* IrCo (11-20) (space group P-6m2), film thickness 7.9 Å: r2SCAN+rVV10 near-Fermi-level density of states (DOS, window half-width ≈ 0.2 eV) 0.927 states/eV per atom, spin polarization around the Fermi energy -31.06 %, highest spin moment of any atom 2.262 Bohr magnetons
* BaCuCrAs2 (100) (space group I-4m2), film thickness 8.1 Å: MVS near-Fermi-level density of states (DOS, window half-width ≈ 0.2 eV) 0.359 states/eV per atom, spin polarization around the Fermi energy 99.83 %, highest spin moment of any atom 3.487 Bohr magnetons
* Y2NiIn (110) (space group P4/mmm), film thickness 9.6 Å: DFT-PBEsol (remark: doubtful) near-Fermi-level density of states (DOS, window half-width ≈ 0.2 eV) 0.654 states/eV per atom
* Ti2MoGe2 (space group P4/mbm), (100) surface, 13.2 Å film: HSE12 near-Fermi-level density of states (DOS, window half-width ≈ 0.2 eV) 0.466 states/eV per atom
* Ba5ZnIn2, (010)-oriented film, slab thickness of about 7 Å, surface indexed in the ordered cell: DFT-r2SCAN near-Fermi-level density of states (DOS, window half-width ≈ 0.2 eV) 0.772 states/eV per atom
* Hf2TiMoSi2 (100) (space group P2_1/m), film thickness 13.8 Å: r2SCAN+SOC near-Fermi-level density of states (DOS, window half-width ≈ 0.2 eV) 0.552 states/eV per atom
* HfAuCuZn (space group F-43m), (110) surface, 4.5 Å film: DFT-r2SCAN near-Fermi-level density of states (DOS, window half-width ≈ 0.2 eV) 0.539 states/eV per atom
* FeNiCu2 (space group P4mm): DFT-PBEsol near-Fermi-level density of states (DOS, window half-width ≈ 0.2 eV) 0.687 states/eV per atom, average vF 3.937 10⁵ m/s, spin polarization around the Fermi energy -41.71 %, highest spin moment of any atom 2.504 Bohr magnetons
* VAu (space group P21/m), (010) surface, 6.9 Å film: DFT-PBEsol near-Fermi-level density of states (DOS, window half-width ≈ 0.2 eV) 0.947 states/eV per atom
* ordered YGa0.2Al0.8 (110) (space group P4/mmm), film thickness 7.5 Å: HSE12s near-Fermi-level density of states (DOS, window half-width ≈ 0.2 eV) 0.761 states/eV per atom
* SrLa2P (11-20) (space group R3m), film thickness 8.1 Å: DFT-PBEsol near-Fermi-level density of states (DOS, window half-width ≈ 0.2 eV) 1.361 states/eV per atom
* LaZn3Si (space group I4mm): r2SCAN+SOC near-Fermi-level density of states (DOS, window half-width ≈ 0.2 eV) 0.259 states/eV per atom
* MnCo4 (space group I4/m): DFT-r2SCAN near-Fermi-level density of states (DOS, window half-width ≈ 0.2 eV) 0.673 states/eV per atom, spin polarization around the Fermi energy -57.76 %, highest spin moment of any atom 3.490 Bohr magnetons
* CaPd2Sn (10-10) (space group P6_3/mmc), film thickness 3.9 Å: DFT-r2SCAN (remark: doubtful) near-Fermi-level density of states (DOS, window half-width ≈ 0.2 eV) 0.589 states/eV per atom
* Hf2Mo3Ge4 (space group P21/c), (100) surface, 12.8 Å film: DFT-HSE06 near-Fermi-level density of states (DOS, window half-width ≈ 0.2 eV) 0.433 states/eV per atom
* Ti2V2Mn (110) (space group I4/mmm), film thickness 8.5 Å: WC near-Fermi-level density of states (DOS, window half-width ≈ 0.2 eV) 1.532 states/eV per atom
* NbVMo2 (space group Fm-3m), (110) surface, 6.6 Å film: DFT-PBEsol near-Fermi-level density of states (DOS, window half-width ≈ 0.2 eV) 1.228 states/eV per atom
* MgZr (space group P4/nmm): DFT-r2SCAN near-Fermi-level density of states (DOS, window half-width ≈ 0.2 eV) 0.692 states/eV per atom, average vF 3.777 10⁵ m/s
* Sr4S3 (space group R-3m): r2SCAN+SOC near-Fermi-level density of states (DOS, window half-width ≈ 0.2 eV) 0.230 states/eV per atom
* Hf2Ni4ZnGa, (10-10) film, about 10 Å thick, with Co for the outermost Ni: DFT-HSE06 (remark: doubtful) near-Fermi-level density of states (DOS, window half-width ≈ 0.2 eV) 0.352 states/eV per atom
* NbW2Mo4 (space group I4mm), (110) surface, 11.1 Å film: DFT-PBEsol (remark: doubtful) near-Fermi-level density of states (DOS, window half-width ≈ 0.2 eV) 0.735 states/eV per atom
* Ta3Mo (010) (space group P2_1/m), film thickness 4.6 Å: DFT-r2SCAN near-Fermi-level density of states (DOS, window half-width ≈ 0.2 eV) 1.179 states/eV per atom
* BaPdAg2 (11-20) (space group R-3m), film thickness 6.9 Å: DFT-r2SCAN near-Fermi-level density of states (DOS, window half-width ≈ 0.2 eV) 0.550 states/eV per atom
* L21 ErAg2In: r2SCAN+SOC near-Fermi-level density of states (DOS, window half-width ≈ 0.2 eV) 1.192 states/eV per atom, highest spin moment of any atom 2.681 Bohr magnetons, maximum on-site orbital magnetic moment (absolute value) 1.090 Bohr magnetons
* TaSn3SSe7 (space group Pm), 2D form, 1 monolayer: BEEF-vdW near-Fermi-level density of states (DOS, window half-width ≈ 0.2 eV) 0.166 states/eV per atom
* Sc2ZrAl5 (space group I4/mmm): optB88-vdW near-Fermi-level density of states (DOS, window half-width ≈ 0.2 eV) 0.537 states/eV per atom
* LaRhNiP2 (space group P4/nmm), (100) surface, 8.1 Å film: DFT-PBEsol near-Fermi-level density of states (DOS, window half-width ≈ 0.2 eV) 0.506 states/eV per atom
* Cr2InCl6 (space group P-31m): DFT-r2SCAN near-Fermi-level density of states (DOS, window half-width ≈ 0.2 eV) 0.779 states/eV per atom, spin polarization around the Fermi energy 100 %, highest spin moment of any atom 3.282 Bohr magnetons
* SrAl, (10-10)-oriented film, ~12 Å thick: DFT-HSE06 near-Fermi-level density of states (DOS, window half-width ≈ 0.2 eV) 0.647 states/eV per atom
* Mg2NiSi (11-20) (space group P6_3/mmc), film thickness 6.1 Å: DFT-PBEsol (remark: doubtful) near-Fermi-level density of states (DOS, window half-width ≈ 0.2 eV) 0.428 states/eV per atom
* BaCu2Al (space group R-3m): r2SCAN+SOC near-Fermi-level density of states (DOS, window half-width ≈ 0.2 eV) 0.479 states/eV per atom, average vF 6.055 10⁵ m/s
* Zr4N5, (100)-oriented film, ~11 Å thick: DFT-HSE06 near-Fermi-level density of states (DOS, window half-width ≈ 0.2 eV) 0.120 states/eV per atom